Calculated properties

| compound | space group | case | theory | remark | result |
|---|---|---|---|---|---|
| monoclinic ZrO2 | - | La(Zr)–Cl(O) complex, charge +1, spin 1/2, on the O site with 3 Zr at a mean 2.09 Å, about C1 symmetry, nucleus: La with 6 O at 2.25 to 2.46 Å and 1 Cl at 2.84 Å, part of the defect, 3.75 Å from the atom with the most spin | PBEsol on HSE06 geometries | this charge is never the stable one; the isotropic part lacks core polarization | A_iso(¹³⁹La) -0.25 MHz; lanthanum-139 axial hyperfine parameter b (with A∥ = a + 2b) -0.44 MHz |
| gaseous SOCl | - | name: chlorooxosulfur | binary-encounter-Bethe (BEB) theory on G0W0 levels//ωB97X-D3(BJ) | this method missed its lab check | maximum total electron-impact ionization cross section 7.92 Å² |
| H3PO4-induced splitting of Si(OH)3-OSi(OH)2F (SiO2 model cluster) at its Si–O bond under aqueous conditions | - | 1 M etchant, 3 more waters treated explicitly, associative channel | LC-ωPBE-D3(BJ)/SMD//B3LYP-D4 | this method missed its lab check | maximum Gibbs energy rise from the reactants or any minimum to a later transition state at 25 °C 67.3 kJ mol⁻¹; per-bond log10 TST rate (rate in s⁻¹) for 1 M etchant at T = 25 °C 1.0 |
| HfO2 | Pca21, #29 | N(O) center, O site in a shell of 3 Hf, mean radius 2.10 Å, charge states +3 and +2 with net moments of 0 μB and 1 μB respectively | HSE06 + one-dimensional multiphonon theory | it has rearranged away from the named sites; a lower electronic state was found; the carrier changes its orbital on the way; one vibration describes it poorly; from an extrapolated curve; near or past the s-wave limit, so it only shows fast capture; such values missed their lab check badly, and real capture can be far faster | electron capture cross section by direct multiphonon emission at 300 K for the defect in charge state +3 5.7e-13 cm²; electron capture cross section by direct multiphonon emission at 150 K for the defect in charge state +3 1.2e-12 cm²; electron capture cross section by direct multiphonon emission at 450 K for the defect in charge state +3 3.5e-13 cm²; Cn (300 K, direct multiphonon capture, defect charge q = +3 before capture) 4.8e-06 cm³/s; activation energy of the electron capture cross-section near 300 K, charge state +3 -0.03 eV |
| gaseous MgCpPh | - | name: (cyclopentadienyl)(phenyl)magnesium | binary-encounter-Bethe (BEB) theory on G0W0 levels//ωB97X-D3(BJ) | not checked against measurements | position of the maximum in the electron ionisation cross-section 68 eV |
| reaction Al(C2H5)3Cl* + ZrCp2Cl* → Zr(C2H5)Cp2Cl* + Al(C2H5)2Cl* on Al-terminated D023-ZrAl3(110) | - | - | optB88-vdW//rev-vdW-DF2 | this method puts whole depositions too far uphill | energy change of the surface reaction, each species adsorbed on its own 0.17 eV |
| Be-doped GaAlAs2 (P-4m2, 3.12% of Ga sites substituted, 3.4×10²⁰ cm⁻³) | - | neutral dopants arranged periodically in an ordered alloy, fixed undoped r2SCAN cell, without spin-orbit interaction | LAK on r²SCAN geometries | the same calculation in HSE06 missed its lab check | Burstein–Moss shift ΔEBM (undoped host, rigid bands, same hole concentration) 0.153 eV; Drude effective mass for an equal density of holes in the rigid bands of the undoped host 0.483 m_0; unscreened plasma frequency ħω_p (rigid-band model of the undoped host, same hole density) 0.988 eV |
| Nb in place of one Si atom 2.7 Å below the Si-terminated IrSi(011) surface | - | axes b < a < c | rev-vdW-DF2 | a whole plane shifted sideways, so it may depend on the slab's size | vertical position of Nb above the clean surface's outermost atoms -2.36 Å; Nb off-centering distance 0.31 Å; distance between Nb and the closest Ir atom 2.45 Å; distance between Nb and the closest Si atom 2.93 Å; q_Bader(Nb) 1.51 e; Δr_max (host atoms) 0.52 Å |
| zircon-type HfSiO4 | - | La(Hf) center, charge 0, spin 1/2, about C1 symmetry, nucleus: Hf with 8 O at 2.03 to 2.30 Å, 2.09 Å from the atom with the most spin | HSE06 | the defect's images may have set the spin's place; the isotropic part lacks core polarization | smallest-magnitude principal value of the ¹⁷⁷Hf hyperfine tensor -16.7 MHz; intermediate-magnitude principal value of the ¹⁷⁷Hf hyperfine tensor -17.6 MHz; ¹⁷⁷Hf HFC principal value Aii (greatest in magnitude) -18.9 MHz |
| clean Rh(111) | - | ordered monolayer of the phosphonic acid C11H26NO3P (R-PO(OH)2 → RPO3H* + ½ H2, R = 11-aminoundecyl), 4.6 × 10¹⁴ molecules/cm², 2 per cell | rev-vdW-DF2 | not checked against measurements | ΔE_rxn per molecule (vs uncoated surface + gas, negative if favourable) -2.42 eV; reaction energy per unit area relative to the uncoated surface and gas-phase molecules (negative = favorable) -11.1 eV/nm²; bare-surface work function Φ0 5.46 eV |
| wurtzite GaN | - | Be(i)–B(Ga) complex, charge 0, C1 but nearly Cs symmetry, local vibrational mode: the 5th highest of 13, shared by the defect's Be and B | r2SCAN | - | harmonic frequency 815 cm^-1; harmonic wavenumber ν̃ after ¹¹B → ¹⁰B isotope substitution of the defect boron atom 822 cm^-1; ν̃_harm (¹⁴N → ¹⁵N at an N 1.65 Å from the defect Be) 809 cm^-1 |
| BN | F-43m, #216 | O(N)–C(N) complex, charge state 0, Cs symmetry | HSE06 at r²SCAN's lattice | - | mean separation of the defect's carbon atom from 4 neighbouring boron atoms 1.551 Å; mean separation of the defect's oxygen atom from 3 neighbouring boron atoms 1.614 Å |
| ZrSiO4 | I41/amd, #141 | N(O) center, charge +3, spin 1, about C1 symmetry, nucleus: O with 1 Si at 1.62 Å and 2 Zr at 2.16 to 2.27 Å, 2.53 Å from the atom with the most spin | HSE06 | this charge is never the stable one; a lower, rearranged state exists | smallest-magnitude principal value of the ¹⁷O hyperfine tensor -3.73 MHz; principal component of A(¹⁷O) with the second-largest magnitude -3.76 MHz; ¹⁷O A-tensor eigenvalue of largest magnitude -17.8 MHz; core-polarization contribution to the ¹⁷O isotropic hyperfine coupling constant 3.59 MHz |
| clean Mo(110) | - | C atom (bonded to 3 H and C; one of 3 alike) of intact adsorbed (2,4-dimethylpentadienyl)(ethylcyclopentadienyl)ruthenium, 0.89 nm⁻² coverage | r²SCAN on r²SCAN+rVV10 geometries | partly dissociated, with a bond stretched by over 18%; the hole is probably overscreened in this small cell; a charge-transfer final state, so the main line may lie higher | screening electrons gained by the adsorbate with the core hole (Bader count, which overstates charge transfer) 0.66 |
| CH3CHCHN(CH3)CH3 on the Ni/Si-terminated NiSi(010) surface (b < a < c setting) | - | - | optB88-vdW//rev-vdW-DF2 | the same calculation in rev-vdW-DF2 missed its lab check | energy of adsorption (negative = exothermic) -1.97 eV; E_form (ref. CH4(g), NH3(g), H2(g)) 2.99 eV |
| 2H-MoS2 | - | Re(Mo)–C(S) complex, 2H polytype, at the measured lattice, charge -1, Cs symmetry, local vibrational mode: the 3rd highest of 3 | PBEsol | - | harmonic frequency 578 cm^-1 |
| gas-phase dissociative ionization e⁻ + GeCl(NMe2)2 → GeCl(NMe2) + NMe2⁺ (rearranged) + 2 e⁻ | - | - | r²SCAN-D4//ωB97X-D3(BJ) | not checked against measurements | thermodynamic threshold energy at 0 K 6.89 eV |
| amorphous In-Ga-Zn oxide (In:Ga:Zn = 10:1:1) | - | O atom (of a hydroxyl; neighbours Zn at 1.93 Å (which has 5 O), In at 2.08 Å (6 O); H at 0.996 Å; 1.0 Å from the defect) at interstitial H (charge +1; as a hydroxyl; nearest metals In at 2.6 Å, In at 2.6 Å, Zn at 2.7 Å, In at 2.8 Å and In at 3.3 Å), 1 eV broadening, energy scale calibrated to ZnO's measured peak | LAK with a full core hole on r²SCAN geometries | not checked against measurements; a learned potential made the glass | absolute height of the 1st of 3 peaks in the oxygen K-edge absorption spectrum 0.84 Mb; X-ray absorption cross-section σ at the 2nd of 3 O K-edge peaks 0.91 Mb; O K-edge absorption cross section at the 3rd of 3 peaks 0.82 Mb |
| a-In–Ga–Zn–O with cation ratio In:Ga:Zn = 5:1:6 | - | O atom (bonded to 1 In, 1 Ga and 2 Zn; 2.88 Å from the defect) at interstitial H (charge -1; as a hydroxyl; nearest metals Zn at 2.3 Å, In at 2.5 Å, Ga at 2.8 Å, In at 3.0 Å and Zn at 3.2 Å) | HSE06 on r²SCAN geometries | such values missed their lab check; a learned potential made the glass; it may ionize in a larger cell; metals trap two of the electrons, and in HSE06 such forms are almost never as stable as charge +1; includes a lasting rearrangement of the glass | C_Q(¹⁷O) -2.22 MHz |
| gaseous SiEt2Cl2 | - | name: dichlorodiethylsilane | binary-encounter-Bethe (BEB) theory on G0W0 levels//ωB97X-D3(BJ) | this method missed its lab check | maximum total electron-impact ionization cross section 21.8 Å² |
| hydroxylated α-cristobalite SiO2(101) (single silanols, 4.9 OH/nm²) | - | band of the antisymmetric C-H stretch of CH2 bonded to two C (mixed with the antisymmetric C-H stretch of CH3 bonded to C; antisymmetric C-H stretch of CH2 bonded to C and Si; one mode per cell) at the reacting site after the step O-H* + Si(nPr)(OMe)3 → O-Si(nPr)(OMe)2* + MeOH, 1.6 nm² per periodic cell | r²SCAN+rVV10 | such values missed their lab check in r2SCAN+rVV10; the product may have lower forms | harmonic vibrational frequency 3053 cm^-1; anharmonic vibrational frequency in the Morse approximation 2925 cm^-1; harmonic vibrational frequency upon H-to-D isotopic substitution 2261 cm^-1 |
| initially clean SrO-terminated tetragonal SrTiO3(001) slab with 7.4 HBr per square nanometre adsorbed | - | 1.21 nm² slab cell | rev-vdW-DF2//r²SCAN+rVV10 | a rebuilt layer, which a real surface needn't reach | ΔV_vac relative to the unmodified surface, referenced to the bulk-like potential in the slab interior 3.65 eV |
| amorphous Al2O3 with 7.2 F/nm² | - | ligand transfer F* + AlCl3 → Cl* + AlFCl2, which hands Cl to a top Al atom (originally bonded to 2 O and 2 F), 1.11 nm² slab cell | ωB97M-V//r²SCAN+rVV10 | not checked against measurements; one patch of a glass that a learned potential made; the surface is metastable, as it has a lower form | pre-reaction adsorption energy, negative for a bound state -1.97 eV; reaction energy from the separated reactants to the separated products -0.02 eV; energy change from the separated reactants to the products as adsorbed, desorption not included -1.79 eV; ΔE_des of the gaseous product 1.77 eV |
| AbC AbC-stacked parallel bilayer of CdI2-structured ZnBr2 on SnSe2 | - | stacking notation starts at the bottom, capitals mark anions, common in-plane lattice imposed on the layers | rev-vdW-DF2 with spin-orbit coupling | not checked against measurements | valence band edge Ev at the zone centre relative to the vacuum above the top surface -5.872 eV; layer-projected weight of the valence band maximum (VBM) on layer 1 from the bottom 100 %; layer-projected weight of the valence band maximum (VBM) on layer 2 from the bottom 0.00 %; vacuum-aligned CBM at M (top-side vacuum reference) -5.260 eV; layer 1 character of the conduction-band minimum (bottom layer = 1) 97 %; layer 2 character of the conduction-band minimum (bottom layer = 1) 3 % |